First-principles data

With r2SCAN+rVV10, we obtain for CuHg2BS4 (space group I-4) a theoretical least direct gap of 0.45 eV.